Crystal	Space group	Case	Method	Remark	Result
La2Pd2Au3	C2/m, No. 12	neutral V_Pd, 28-atom host supercell	r²SCAN	-	average outward breathing displacement of the defect's nearest neighbours -0.044 angstrom; maximum change in position of a host atom 0.135 angstrom
In3Ga5Al2As2Sb8	Pm, No. 6	-	PBEsol	-	energy relative to the composition-weighted average of In4AlAsSb4 and Ga4AlAsSb4 in their R3m forms 17.27 meV/atom
TaSi2C3	Cm, No. 8	neutral C_Si (site 4 of 4), 36-atom host supercell	r²SCAN	-	DOS within ~0.4 eV of E_F 0.223 states/eV per atom
wurtzite ZnSe	-	Ta_Zn, 6.25% Ta-doped	r²SCAN	-	total magnetic moment per cell 2.926 Bohr magnetons; maximum site-projected spin moment 1.527 Bohr magnetons
Cu10Zn8InSn	I4/mmm, No. 139	-	HSE06	-	formation energy -0.07 eV atom⁻¹
cubic Cr3Ir	Pm-3n	substitutional Bi on the Ir site, 1 in 8	HSE06	-	ΔE_sub 2.58 eV
CaAlB3O7	Cmme, No. 67	neutral V_Al, 48-atom supercell, elemental reference states	LDA	doubtful: it includes the strain energy of another functional's geometry	E_form 12.60 eV
Ag2SnTe3	Fdd2, No. 43	I_Te (site 1 of 3), 1/12 substitution	HSE06	doubtful: it includes the strain energy of another functional's geometry	ΔE_sub 0.55 eV
YNiSn(10-10)	P-62m, No. 189	12.5 Å thick film	r²SCAN	-	surface energy γ 1.48 J/m^2
GeSc2Te4(100)	I-4m2, No. 119	11.6 Å thick film	PBEsol	-	CBM depth below vacuum 4.37 eV
Ba2Pd2Se3S	Pm	-	PBEsol	-	formation energy -1.20 eV atom⁻¹
LaPdSi	P63/mmc, No. 194	-	HSE06	-	theoretical band gap 0.00 eV
CaMgAu2	P4/mmm, No. 123	neutral V_Mg, 32-atom supercell, elemental reference states	PBEsol	-	E_form 1.75 eV
PtPd3Ni4Si8	Pm, No. 6	Co_Ni (10-fold site), 1/8 substitution	SevenNet-l3i5 (machine-learned potential)	-	ΔE_sub 0.01 eV
MnNiP	P4/nmm, No. 129	-	r²SCAN	-	DOS within ~0.2 eV of E_F 0.559 states/eV per atom; spin polarization near the Fermi level 23.36 %; maximum site-projected spin moment 3.748 Bohr magnetons
Mg2Cu3Ge	R-3m, No. 166	As_Ge, 1/4 substitution	r²SCAN	-	DOS within ~0.4 eV of E_F 0.251 states/eV per atom